DFT results

Crystal	Symmetry	Case	experiment	Method	Result
MnPt2Al4	R-3m	-	-	SevenNet-0 (machine-learned potential)	shear modulus (Hill average) 42.96 GPa; Young's modulus (Hill average) 116.8 GPa; elastic constant C11 214.0 GPa; elastic constant C12 110.6 GPa; elastic constant C13 97.05 GPa; elastic constant C33 203.7 GPa
SrCl2	P63/mmc	-	SrCl2 (Fm-3m): formation enthalpy -828.4 kJ/mol (298 K)	r²SCAN	formation energy -2.67 eV/atom
ordered K0.5Na0.5SrCl3	R3	-2.4% biaxial strain in the (10-10) plane, other dimensions held	-	GGA-PBEsol	mean electron effective mass 0.43 m_e
ordered Mg0.2Cd0.4Zn0.4O	I-4m2	+1.6% biaxial strain in the (001) plane, other dimensions held	-	r²SCAN	onset of strong absorption (10 per μm) 2.540 eV; reflectance at 589 nm 13.12 %; refractive index at 589 nm 2.046; extinction coefficient at 589 nm 0.376; refractive index at 193 nm 1.877; extinction coefficient at 193 nm 0.569